Simulation summary

Compound  System  Method  Remark  Initial-state O 1s binding energy relative to the average for oxygen in the defect-free film [eV]  Initial-state O 1s core-level binding energy shift relative to the same atom in the defect-free structure [eV]
amorphous Ga-Zn mixed oxide with a molar Ga-to-Zn ratio of 1:1  O atom (neighbours Ga at 1.88 Å (which has 4 O), Ga at 1.92 Å (4 O), Ga at 1.98 Å (4 O); 1.92 Å from the defect) at an O vacancy (charge +2; the missing O was bonded to 2 Ga and 2 Zn; nearest metals Ga at 1.8 Å, Ga at 2.4 Å, Zn at 2.5 Å, Zn at 2.8 Å and Zn at 2.8 Å)  r2SCAN meta-GGA  not checked against measurements; a learned potential made the glass; includes a lasting rearrangement of the glass; without the cell's charged background, about 0.2 eV higher per unit of positive charge; with the core hole its sign may differ  1.02  1.02
amorphous-phase InGaZnO4  O atom (bonded to 1 In, 1 Ga and 2 Zn; 3.45 Å from the defect) at an O vacancy holding one H (charge +1; as H on metal; the missing O was bonded to 2 In, 1 Ga and 1 Zn; nearest metals Ga at 1.7 Å, In at 2.4 Å, Zn at 2.6 Å, In at 2.8 Å and Zn at 3.2 Å)  r2SCAN meta-GGA  not checked against measurements; a learned potential made the glass; without the cell's charged background, about 0.2 eV higher per unit of positive charge; with the core hole its sign may differ  -0.04  0.14
a-InGaZnO (In:Ga:Zn = 4:2:3)  O atom (bonded to 3 In and 1 Zn; 3.40 Å from the defect) at interstitial H (charge -1; as a hydroxyl; nearest metals Zn at 2.4 Å, In at 2.6 Å, In at 2.6 Å, In at 3.0 Å and In at 3.0 Å)  r2SCAN meta-GGA  not checked against measurements; a learned potential made the glass; it may ionize in a larger cell; metals trap two of the electrons, and in HSE06 such forms are almost never as stable as charge +1; includes a lasting rearrangement of the glass; without the cell's charged background, about 0.2 eV higher per unit of positive charge; with the core hole its sign may differ  0.01  0.28
a-InGaZnO (In:Ga:Zn = 1:1:2)  O atom (bonded to 1 Ga and 2 Zn; 2.59 Å from the defect) at interstitial H (charge -1; as H on metal; nearest metals Ga at 1.6 Å, Ga at 2.4 Å, In at 2.4 Å, Zn at 2.5 Å and Zn at 3.2 Å)  r2SCAN meta-GGA  not checked against measurements; a learned potential made the glass; usually not the lowest form at this charge; without the cell's charged background, about 0.2 eV higher per unit of positive charge; with the core hole its sign may differ  -0.25  -0.22